Mn4PdZn3 (Im-3m) was studied in DFT-LDA, where its heat of formation equals 0.22 eV per atom.
Within DFT (PBEsol), In2Te5 (I4/m) is found to have a heat of formation of -0.20 eV per atom. In the lab, In2Te5 (phase not stated) shows a formation enthalpy of -45.8 kcal/mol, or -0.284 eV/atom (298 K).
Within DFT (PBEsol), Sn2GePb (Pm) is found to have a heat of formation of 0.16 eV per atom.
Within PET-OMat-S (machine-learned potential), CuMgP (P-62m) is found to have a heat of formation of -0.43 eV per atom.
Within r2SCAN+rVV10, MoNbS3Se (P3m1) (remark: doubtful: it includes the strain energy of another functional's geometry) is found to have a heat of formation of -1.05 eV per atom.
ordered Mg0.5Hg0.5Al2O4 (F-43m) was studied in PBE+D4 (remark: doubtful: it includes the strain energy of another functional's geometry), where its heat of formation equals -2.65 eV per atom.
ordered Mg0.5Zn0.5O (P3m1) was studied in rev-vdW-DF2 (remark: doubtful: it includes the strain energy of another functional's geometry), where its heat of formation equals -2.23 eV per atom.
CGe4Pb3Sn2 (R3m) was studied in DFT (r2SCAN) (remark: doubtful: it includes the strain energy of another functional's geometry), where its heat of formation equals 0.45 eV per atom.
Within revTPSS, S2Se2TaW (P-6m2) (remark: doubtful: it includes the strain energy of another functional's geometry) is found to have a heat of formation of -0.77 eV per atom.
Within PET-OMat-S (machine-learned potential), Pt3Zn3Ga2 (Pmm2) is found to have a heat of formation of -0.37 eV per atom.
Within PET-OMat-S (machine-learned potential), AlCuSe8Ti4 (F-43m) is found to have a heat of formation of -0.99 eV per atom.
Within PET-OMat-S (machine-learned potential), ordered Cu3P1.5As0.5 (R-3m) is found to have a heat of formation of 0.11 eV per atom.
Within DFT (PBE), C4TaTi5 (P3m1) is found to have a heat of formation of -0.68 eV per atom.
Ti2Ru4PtAl3 (R3m) was studied in DFT (PBE), where its heat of formation equals -0.84 eV per atom.
Within PET-MAD-S 1.6 (machine-learned potential), AsFSn (P3m1) (remark: doubtful: it includes the strain energy of another functional's geometry) is found to have a heat of formation of -0.71 eV per atom.
Within PET-OMAD-S (machine-learned potential), HfSi2N4 (P21/m) is found to have a heat of formation of -1.28 eV per atom.
Within DFT (PBEsol), ordered Al0.5Ga0.5As (P-3m1) (remark: doubtful: it includes the strain energy of another functional's geometry) is found to have a heat of formation of 0.05 eV per atom.
Fe3GaTi2 (P63/mmc) was studied in DFT (PBE) (remark: doubtful), where its heat of formation equals -0.38 eV per atom.
Within DFT (r2SCAN), C2Hf3N4Nb3 (C2/m) is found to have a heat of formation of -1.42 eV per atom.
Within DFT-LDA, CoGe4Ni3 (Pm) (remark: doubtful: it includes the strain energy of another functional's geometry) is found to have a heat of formation of -0.37 eV per atom.
InLiSb2Sr2 (Pmn21) was studied in PET-MAD-S 1.6 (machine-learned potential), where its heat of formation equals -0.89 eV per atom.
Within DFT (PBE), CoHg22La6 (Fm-3m) is found to have a heat of formation of -0.25 eV per atom.
ordered Mg0.5Zn0.5S0.625Se0.375 (R3m) was studied in DFT (PBE) (remark: doubtful: it includes the strain energy of another functional's geometry), where its heat of formation equals -1.03 eV per atom.
Within MACE-MPA-0 (machine-learned potential), HfO8SiZr2 (R-3m) is found to have a heat of formation of -3.08 eV per atom.